Calculated properties

RPBE//rev-vdW-DF2 gives the reaction Ir(Cp)* + O* → Ir* + cyclo[CH(O)CHCHCHCH]* on Ir(100) (remark: this method puts whole depositions too far uphill) a reaction energy for separately adsorbed reactants and products of 1.25 eV. rev-vdW-DF2 predicts that the band of the Ga-O stretch of OH bonded to Ga (the lower in wavenumber of 2 such; one mode per cell) at the reacting site before the step O-H* + SiMe3(NMe2) → O-SiMe3* + HNMe2 on amorphous InGaZnO4 with 6.9 OH per nm² (1.2 nm² cell) (remark: not checked against measurements; one small patch, and a learned potential made the glass) has an IR intensity per cell with the field normal to the surface of 9.1 km/mol. RPBE on r2SCAN+rVV10 geometries gives Pb/1H-WSe₂ free-standing monolayer with a four-Se vacancy cluster made of two adjacent empty columns (one Pb atom) (remark: not checked against measurements; leaving the opening costs more) a barrier to cross the sheet from its landing position of 2.65 eV. ωB97M-V/SMD//B3LYP-D4 predicts that acid hydrolysis of the Si–N bond in the silicon nitride cluster model Si(OH)₃-NHSiH₃ by H₃O⁺ in aqueous solution (microsolvated with 1 extra H2O, 1 mol·L⁻¹ etchant, associative (via adduct)) (remark: this method missed its lab check; with so few waters the barrier may be far off; ωB97M-V's Si-N barriers are far below those from measured etch rates) has a gas-phase electronic term ΔE‡_gas of the Gibbs energy of activation at 25 °C of -109.8 kJ/mol, a continuum solvation correction ΔΔG_solv to the free-energy barrier at 25 °C of 86.9 kJ/mol, a ZPE part of the Gibbs barrier (25 °C) of 5.7 kJ/mol, a finite-temperature enthalpy correction to the Gibbs free energy barrier (without ZPVE) at 25 °C of 0.9 kJ/mol and an entropy term (-TΔS) of the free energy barrier at 25 °C of 40.1 kJ/mol. r2SCAN+rVV10 predicts that the reaction La-O + NH3 → La-NH2 + H-O of one molecule with one La-O bond in La₂O₃ (amorphous) (at one 3.6 Å bond picked for a low transition state and for a low product, with the attacked La bonded to 6 O, and the leaving O to 4 La at angles of 75°, 89°, 133° and 148° to the bond) (remark: this method missed its lab check on reaction energies; a learned potential made the glass; other bonds change too; the search is unsure in glasses with a metal; the molecule falls apart with no barrier; the attacked bond doesn't fully break; counted from a lower form of the glass) has a reaction energy ΔE referenced to the isolated molecule and the bare glass, negative if favorable of -0.95 eV. optB88-vdW//rev-vdW-DF2 gives the reaction Ni(CH2CHCH2)(Cp)* → Ni(CH2CHCH2)* + (Cp)* on Al-terminated NiAl(100) (remark: the same calculation in rev-vdW-DF2 missed its lab check) an activation energy from the adsorbed reactant of 0.18 eV and a transition-state energy referenced to the vapour-phase reactant of -3.60 eV. DFT-PBEsol predicts that the band of the Si-O stretch of OH bonded to Si (mixed with the bend of OH bonded to Si; motion of the slab's own bonds; the 2nd highest in wavenumber of 3 such; one mode per cell) at the reacting site after the step O-H* + SiMe3Cl → O-SiMe3* + HCl on amorphous SiO₂ surface carrying 4.1 × 10¹⁴ OH/cm² (cell area 1.5 nm²) (remark: one small patch, and a learned potential made the glass; the product may have lower forms) has a d_avg of the bonds involved in the stretching mode of 1.603 Å. r2SCAN+rVV10 predicts that the removal of one surface atom as SiF(g) on Si(111):OH (1 ML OH on the top Si atoms) after substitution of 0.9 OH nm⁻² by F (1.15 nm² surface cell) (remark: not checked against measurements; an upper bound) has a ΔE_removal at the most favorable site found, with any ligands drawn from the surface of 6.20 eV. PBEsol on r2SCAN geometries predicts that Al in solid solution in Pd₂Si in P6̄2m, hexagonal (element-rich limits at μi = μi(pure element) or where a vacancy formation energy reaches zero, other compounds neglected) (remark: the same calculation in r2SCAN missed its lab check) has an equilibrium activation energy Q for diffusion via Pd vacancies in the Pd-rich limit, measured from its lowest-energy site of 5.78 eV and an activation energy for Pd-vacancy-mediated diffusion at equilibrium under Si-rich conditions, referenced to the most stable site of 1.69 eV. r2SCAN on r2SCAN+rVV10 geometries gives a free-standing wurtzite (P6_3mc) ZnO(0001) slab with 7 cation layers (2×2 cell, with 2 × (OH⁻ added on the positive face and H⁺ added on the negative face), doped with 2 N for O and 1 O vacancy per 36 Å² cell, dopants in the outermost cation layer at the polarization's positive face) (remark: not checked against measurements; sensitive to the arrangement of H) an E_vac offset change vs. undoped film (P+ face minus P− face) of 0.61 eV. r2SCAN on HSE06 geometries gives an O-site vacancy neighboring a N dopant on an O site in zircon (O₄SiZr) (charge +2, spin 1/2, about Cs symmetry, nucleus: O with 1 Si at 1.63 Å and 2 Zr at 2.13 to 2.31 Å, 2.72 Å from the atom with the most spin, mean of 2 alike) a CQ(¹⁷O) of -2.51 MHz and a Voronoi spin population of the atom of 0.033 electrons. r2SCAN+rVV10 gives interstitial Mn in AlSb (remark: the guest may have taken a host atom's site) a net atomic charge of Mn from Bader analysis, defect charge state -1 of 0.27 e. DD-r2SCAN gives Tc on Ga's site in zinc-blende GaP in F-43m (in its lowest form at each charge) (remark: not checked against measurements) a lowest diagonal component of the elastic dipole tensor in its principal axes, for charge state -1 and a Fermi level at the valence band edge (positive if it swells the crystal) of -2.8 eV, a median eigenvalue of Pij for q = -1 and EF = Ev (positive = lattice expansion) of -2.8 eV and a largest principal elastic dipole component, q = -1, Fermi level referenced to and set at the VBM (positive sign for lattice dilation) of 2.0 eV. ωB97M-V//r2SCAN+rVV10 gives the etch step (*N)3Si(NH2) + HF(g) + HF(g) → (*N)3SiF + HF(g) + NH3(g) (HF replacing NH2, with a second HF as the proton's relay) on amorphous Si3N4 with 4.3 NH2 and 4.3 NH per nm² (initial first coordination shell of one Si: four N neighbors at 1.73, 1.73, 1.79, 1.79 Å, in-plane cell area 1.16 nm²) (remark: not checked against measurements; its edge-sharing tetrahedra may be unusually reactive; one patch of a glass that a learned potential made; one site of one small amorphous model; the surface is metastable, as it has a lower form) an overall reaction energy, separated reactants to separated products of -1.03 eV, a reaction energy to the adsorbed products, referenced to the separated reactants, excluding desorption of -1.94 eV and an energy required to desorb both product molecules into the gas phase of 0.91 eV. BEEF-vdW on rev-vdW-DF2 geometries gives an ordered monolayer of the phosphonic acid C7H9O3P (R-PO(OH)2 → RPO3H* + H*, R = benzyl, H* on a surface anion) on pristine α-Al₂O₃(0001) (remark: not checked against measurements; a small difference, which magnifies errors; at one density or more, protons moved, so the layer isn't quite the equation's product; at one density or more, the molecules pull a cation off the surface, and may etch it; at one density or more, includes a rearrangement of the surface) a reaction energy ΔEr per molecule inserted into the monolayer (from 3.41 to 5.11 molecules/nm², negative if downhill) of -0.5 eV. LAK on r2SCAN geometries predicts that an In atom (neighbours O at 2.10, 2.12, 2.20 and 2.22 Å; H at 1.83 Å; nearest metal In at 3.04 Å; 1.83 Å from the defect) at an O vacancy with one H 2.5 Å away (charge -1; as H on metal; the missing O was bonded to 3 In and 1 Zn; the metals nearest to the vacant site are In at 1.6 Å, In at 1.8 Å, Zn at 2.7 Å, In at 2.7 Å and In at 3.3 Å) in non-crystalline In–Ga–Zn oxide with [In]:[Ga]:[Zn] = 5:1:3 (remark: such values missed their lab check, which had only other elements; a learned potential made the glass; metals trap two of the electrons, and in HSE06 such forms are almost never as stable as charge +1) has a ¹¹⁵In NQCC (C_Q) of 267 MHz and an EFG asymmetry parameter η of 0.62. r2SCAN ΔSCF gives N on O's site next to Sr on Zr's site in monoclinic ZrO2 in P21/c (charge -1, on the O site with 3 Zr at 2.05 to 2.16 Å, atom: Sr with 6 O at 2.29 to 2.64 Å and 1 N at 2.68 Å, part of the defect) (remark: such values missed their lab check, which had only other elements) a Sr 3d core-level shift with respect to Sr_Zr in the -2 charge state of 1.25 eV, an initial-state Sr 3d binding-energy shift with respect to the Sr_Zr defect with charge -2 of 1.23 eV and a final-state component of the Sr 3d CLS (vs. Sr_Zr with q = -2) of 0.02 eV. r2SCAN with half a core hole gives an O atom (neighbours Ga at 1.83 Å (which has 4 O), Ga at 1.84 Å (4 O), Zn at 1.96 Å (4 O)) in amorphous Ga-Zn oxide (Ga:Zn = 1:5) (defect-free, quenched sample 4, 1 eV broadening, energy scale calibrated to ZnO's measured peak) (remark: not checked against measurements; a learned potential made the glass) an O K-edge XAS peak cross-section (1st of 2 peaks) of 0.64 Mb and an O K-edge XAS peak cross-section (peak 2 of 2) of 1.58 Mb. hybrid DFT (HSE06) gives hydrogen interstitial defect in a-In-Hf-O, In/Hf = 5/1 (N = 155 atoms, sample 4, EF − E_CBM = 0, with respect to ½H₂) (remark: a learned potential made the glass; not checked against measurements; includes a lasting rearrangement of the glass) an E_form at the most stable site (OH beside 2 trapped e⁻, q = -1) of -0.79 eV. HISS predicts that Cl on O's site in amorphous In-Ga-Zn oxide (In:Ga:Zn = 4:2:3) (mean over sites) (remark: a learned potential made the glass; not checked against measurements; a lower hop is often missed; one hop doesn't show how mobile it is) has a lowest Em for one Cl hop, q = +1 of 1.59 eV. RPBE//rev-vdW-DF2 predicts that the reaction Zr(N(CH3)2)4(g) + 3/2 [Al(N(CH3)2)3]2(g) → ZrAl3(s) + 13 CH3NCH2(g) + 13/2 H2(g) (remark: this method missed its lab check, putting depositions too far uphill) has a reaction energy from total electronic energies of 15.51 eV, a reaction free energy ΔG(T = 200 °C, pi = 1 bar for each gas) of 0.91 eV, a reaction free energy ΔG(T = 300 °C, pi = 1 bar for each gas) of -1.64 eV and a reaction free energy ΔG(T = 400 °C, pi = 1 bar for each gas) of -4.20 eV. RPBE//rev-vdW-DF2 predicts that the reaction Rh(CH2CHCH2)(CO)2* → Rh(CH2CHCH)(CO)2* + H* on Si-terminated MnP-type RhSi(011) (axes b < a < c) precovered with 12.6 H per nm² (1.58 nm² cell) (remark: the layer rearranges into a higher form than its reference, and a lower one may exist; the reactant is unbound in this method, so this means little) has an activation energy from the adsorbed reactant of 2.01 eV. LAK on r2SCAN geometries predicts that a Zn atom (bonded to 4 O and 1 H; to 4 O without the defect; 1.81 Å from the defect) at interstitial H (charge -1; as H on metal; nearest metals In at 1.8 Å, Zn at 1.8 Å, Zn at 2.8 Å, Zn at 2.9 Å and Zn at 3.0 Å) in amorphous InZnO_x (In/Zn = 1/5) (remark: such values missed their lab check; a learned potential made the glass; usually not the lowest form at this charge; the sign means little, as η is near 1) has a ⁶⁷Zn NMR quadrupolar coupling parameter C_Q of -22.7 MHz. LAK on r2SCAN geometries gives an O atom (bonded to 3 Ga; 2.49 Å from the defect) at an O vacancy holding one H (charge +1; as H on metal; the missing O was bonded to 2 In and 1 Ga; nearest metals Ga at 1.9 Å, In at 2.1 Å, In at 2.4 Å, Ga at 3.0 Å and In at 3.1 Å) in amorphous In-Ga oxide (In:Ga = 2:1) (remark: such values missed their lab check; a learned potential made the glass) a C_Q (e²qQ/h) of ¹⁷O of 5.27 MHz. r2SCAN+rVV10//rev-vdW-DF2 gives H₂O on C₂H₅-precovered Ru(101̄5) (5.9 C₂H₅/nm²) (surface cell area 1.35 nm²) (remark: the same calculation in rev-vdW-DF2 missed its lab check on clean surfaces; the layer has a lower arrangement that the search missed; the search may have missed a lower arrangement of the layer) an adsorption energy E_ads (negative = bound) of -0.42 eV. DFT (r2SCAN) gives NbSi2 in P6222 (C40 structure, in shear on (11-20) along [0001], other stresses relaxed) a deformation energy (1.4% strain in shear) of 1.3 meV/atom, a deformation energy (3.5% strain in shear) of 8.1 meV/atom, a deformation energy (7% strain in shear) of 32.1 meV/atom, a deformation energy (10.5% strain in shear) of 71.4 meV/atom, a deformation energy (14% strain in shear) of 124.7 meV/atom and a deformation energy (17.5% strain in shear) of 189.7 meV/atom. ωB97M-V//ωB97X-D3(BJ) predicts that the gas-phase dissociation GeCl2(NMe2)⁺ → GeCl2 + NMe2⁺ (rearranged) (remark: not checked against measurements; the ion is at best metastable) has a dissociation energy (T = 0 K) of -0.46 eV. DFT (r2SCAN) predicts that an In atom (bonded to 5 O; 3.29 Å from the defect) at interstitial H (charge -1; as H on metal; nearest metals Zn at 1.6 Å, Zn at 2.4 Å, In at 2.7 Å, In at 3.3 Å and In at 3.4 Å) in amorphous InZnO_x (In/Zn = 2/1) (remark: not checked against measurements; a learned potential made the glass; usually not the lowest form at this charge; without the cell's charged background, about 0.2 eV higher per unit of positive charge; with the core hole its sign may differ) has a ΔEB(In 1s, initial state) with respect to the pristine-film In average of -0.01 eV and an initial-state In 1s core-level shift (CLS) from the same atom's binding energy in the pristine structure of -0.10 eV. r2SCAN+rVV10 gives a nonpolar o-phase (Pbcn) HfO₂ (111) film with 8 layers of metal ions and vacuum on both sides (hkl relative to a 4.9 Å × 5.7 Å × 5.2 Å cell, unpassivated) (remark: not checked against measurements; it may have no barrier to the lower form; only metastable) a specific surface energy (mean of both faces) of 1.7 J/m^2, a ΔE_tot w.r.t. the bulk P21/c phase of 440.8 meV per cation, an E − E_min (E_min: lowest energy found for this film) of 84 meV per cation and an absolute vacuum-level difference between the two surfaces of 0.00 eV. HSE06 on r2SCAN geometries gives an O atom (bonded to 3 In; to 3 In and 1 Ga without the defect; 2.90 Å from the defect) at an O vacancy (charge 0; the missing O was bonded to 4 In; nearest metals In at 1.7 Å, In at 2.3 Å, In at 2.6 Å, In at 2.7 Å and Ga at 2.9 Å) in amorphous InGaO_x (In/Ga = 3/1) (remark: such values missed their lab check; a learned potential made the glass; it may ionize in a larger cell) a C_Q (e²qQ/h) of ¹⁷O of -3.45 MHz. hybrid DFT (HSE06) gives V_O near the Al₂O₃/Ge(001) interface (in a-Al₂O₃ at a distance of 6.0 Å from interface 1, where the upper Ge(001) surface meets Al₂O₃, at a position bonded to 3 Al) (remark: one site in one model) a net spin magnetic moment in charge state 0 of 0.00 μB and a shortest Al–Al internuclear distance across the vacancy with defect charge q = 0 of 2.69 Å. CCSD(T)//ωB97X-D3(BJ) predicts that the gas-phase ion-pair formation e⁻ + Nb(O)HEt2 → NbHEt2⁺ + O⁻ + e⁻ (remark: not checked against measurements; some of this molecule's thresholds have a large triples correction) has a thermodynamic threshold energy at 0 K of 12.86 eV.